Q: What does r²SCAN give for an O atom (bonded to 1 In, 1 Ga and 1 Zn; 2.92 Å from the defect) at an O vacancy holding one H (charge -1; as H on metal; the missing O was bonded to 1 In, 1 Ga and 2 Zn; nearest metals Zn at 1.8 Å, Zn at 1.9 Å, Ga at 2.1 Å, In at 2.4 Å and In at 3.4 Å) in amorphous 2:3:1 indium-gallium-zinc oxide (remark: such values missed their lab check; a learned potential made the glass; metals trap two of the electrons, and in HSE06 such forms are almost never as stable as charge +1)?
A: The oxygen-17 quadrupolar coupling C_Q is 4.38 MHz and the quadrupole asymmetry parameter η is 0.32.

Task: estimate the r2SCAN on HSE06 geometries result for Ru on C's site in C (Fd-3m) (charge +1, spin 1/2, about D2d symmetry, nucleus: C with 3 C at 1.51 to 1.52 Å and 1 Ru at 1.82 Å, 1.82 Å from the atom with the most spin, mean of 4 alike) (remark: not a gapped ground state in this method; in a test radical the isotropic part was over 25% off the all-electron value).
Answer: ¹³C Fermi contact term a -7.40 MHz and dipolar part of the ¹³C hyperfine interaction, (A∥ − A_iso)/2 0.90 MHz

Task: estimate the DD-PBE0 on HSE06 geometries result for Pt(Si) in 4H-silicon carbide (4H polytype, charge -2, spin 1, on the hexagonal site of Si, about C3v symmetry, nucleus: C with 4 Si at 1.87 to 1.91 Å, 4.8 Å from the atom with the most spin, mean of 3 alike) (remark: the ground state is unsure).
Answer: ¹³C Fermi contact term a 2.41 MHz, dipolar part of the ¹³C hyperfine interaction, (A∥ − A_iso)/2 0.48 MHz and Voronoi spin population of the atom 0.008 electrons

Task: estimate the r2SCAN+rVV10 result for the etch step (*Ge)2(*GeH)Ge(OH) + HF(g) → (*Ge)2(*GeH)GeF + H2O(g) (HF replacing OH) on (100) face of germanium in the 2×1 reconstruction, with each dimer passivated by one OH and one H and OH confined to one side of the row (Ge with initial-state bonds to O at 1.80 Å and to Ge at 2.44, 2.45 and 2.52 Å, 1.80 Å bond cleaving, in a 1.28 nm² cell).
Answer: zero-point energy correction to the barrier relative to the adsorbed reactant 0.00 eV, ZPE correction to ETS (referenced to the separated reactants) 0.09 eV, ZPE correction to the reactant adsorption energy 0.09 eV and zero-point correction ΔE_ZPE to the energy of reaction from isolated reactants to isolated products 0.02 eV

Q: What does PBE0-D3(BJ) on r2SCAN+rVV10 geometries give for the reaction P=O + HCl → P(Cl)-OH of one molecule with one P=O bond in PSG with a cation fraction P/(P + Si) of 1/9 (model Si32P4O74) (at a representative 1.45 Å P=O bond, attack at the P of the PO₄ unit with bonds of 1.45, 1.55, 1.55 and 1.59 Å, double-bond O linked to 1 P) (remark: the same calculation in r2SCAN+rVV10 missed its lab check on reaction energies; the glass is a bond-switching model)?
A: The reaction energy relative to the gas-phase molecule and the pristine glass (negative = exothermic) is 0.97 eV.

Task: estimate the HSE06 result for N(O)–Ca(Hf) in baddeleyite-type hafnium dioxide (charge +1, spin 1, on the O site with 3 Hf at a mean 2.08 Å, about C1 symmetry, nucleus: O with 1 N at 1.26 Å, 2 Hf at 2.30 to 2.36 Å and 1 Ca at 2.43 Å, 1.26 Å from the atom with the most spin).
Answer: a_iso(¹⁷O) -20.6 MHz, axial component of the ¹⁷O hyperfine tensor, (A∥ − A_iso)/2 20.6 MHz, ¹⁷O quadrupole coupling constant -8.53 MHz, η 0.12, Voronoi spin population of the atom 0.455 electrons and site-projected net spin of s character (PAW sphere) 0.007 electrons

Task: estimate the r²SCAN result for a Ga atom (bonded to 5 O at 1.87 to 2.34 Å) in amorphous indium gallium oxide with an atomic In:Ga ratio of 1:2 (quenched, defect-free, sample ID 5) (remark: such values missed their lab check; a learned potential made the glass).
Answer: ⁷¹Ga quadrupolar coupling constant C_Q -13.2 MHz and quadrupole asymmetry parameter η 0.76

Q: What does r2SCAN on HSE06 geometries give for Ni(Mg) in magnesia (charge -1, spin 1/2, about D2h symmetry, nucleus: O with 5 Mg at 1.98 to 2.08 Å and 1 Ni at 2.26 Å, 2.26 Å from the atom with the most spin, mean of 2 alike) (remark: in a test radical the isotropic part was over 25% off the all-electron value)?
A: The a_iso(¹⁷O) is -3.75 MHz and the axial component of the ¹⁷O hyperfine tensor, (A∥ − A_iso)/2 is -2.17 MHz.

Task: estimate the r2SCAN+rVV10//rev-vdW-DF2 result for Mo(CO)6 adsorbed on Mo(321) precovered with 10.8 O per nm² (1.67 nm² cell) (remark: the same calculation in rev-vdW-DF2 missed its lab check on clean surfaces; an adsorbed state may be short-lived; it binds differently on the clean surface).
Answer: adsorption energy difference from the bare surface (positive if weaker) 5.31 eV

Q: What does RPBE on rescaled r2SCAN geometries give for a free-standing 1.24 nm thick (10-10) film of Ta2N (P-3m1) (14 atomic layers, both faces Ta-terminated and cut 0.89 Å above the next Ta layer) (remark: not checked against measurements)?
A: The formation energy per atom relative to the bulk compound at 0 K (chemical potential of excess atoms taken from tantalum metal) is 0.335 eV per atom and the 0 K surface excess energy per nominal area with a metallic Ta reservoir for off-stoichiometric atoms is 2.45 J/m2.

Q: What does HSE06 give for O(i)–Y(La) in hexagonal lanthanum(III) oxide (P-3m1, trigonal) (charge -1, spin 1/2, about Cs symmetry, nucleus: La with 8 O at 2.37 to 3.21 Å, 2.39 Å from the atom with the most spin, mean of 2 alike) (remark: this charge is never the stable one; the isotropic part lacks core polarization)?
A: The smallest-magnitude principal value of the ¹³⁹La hyperfine tensor is -16.0 MHz, the intermediate-magnitude principal value of the ¹³⁹La hyperfine tensor is -16.9 MHz and the principal ¹³⁹La hyperfine coupling of largest magnitude is -20.0 MHz.

Task: estimate the HSE06 on r2SCAN geometries result for an In atom (bonded to 6 O; 3.63 Å from the defect) at an O vacancy with one H 3.6 Å away (charge -1; as H on metal; the missing O was bonded to 3 In and 1 Ga; the metals nearest to the vacant site are Zn at 1.5 Å, Ga at 1.6 Å, In at 2.5 Å, Zn at 2.8 Å and Zn at 3.5 Å) in amorphous 3:1:2 indium-gallium-zinc oxide (remark: such values missed their lab check, which had only other elements; a learned potential made the glass; it may ionize in a larger cell; metals trap two of the electrons, and in HSE06 such forms are almost never as stable as charge +1).
Answer: C_Q (e²qQ/h) of ¹¹⁵In -184 MHz